DFT results

Compound; Case; Theory; Remark; Isotropic ²⁷Al hyperfine coupling a [MHz]; Axial ²⁷Al hyperfine coupling b (A∥ = a + 2b) [MHz]
w-AlN; Sc–vacancy complex (Sc_Al–V_Al), charge -2, spin 1/2, about C1 symmetry, nucleus: Al with 4 N at 1.87 to 1.90 Å, 1.87 Å from the atom with the most spin, the lower in isotropic coupling's size of 2 such; r²SCAN on HSE06 geometries; the isotropic part lacks core polarization; -29.4; 0.81